MACE-MPA-0 (machine-learned potential) gives La$_3$Pb$_4$ in No. 71 a volume of 34.3 Å³/atom.